DFT results

compound; case; theory; remark; largest C-N bond length inside the adsorbate [Å]; N–Si bond distance in the adsorbate [Å]; largest Si-H bond length inside the adsorbate [Å]
SiH₃N(CH₃)₂ adsorbed on CsCl-type RuSi(110), Ru/Si termination, O precoverage 12.3 nm⁻²; 0.97 nm² cell; rev-vdW-DF2; "the surface itself rearranges; the layer rearranges into a lower form than its reference; an adsorbed state may be short-lived; it may split as it lands; the search may have missed a lower arrangement of the layer; may include a further rebuilding of the surface"; 1.45; 1.74; 1.50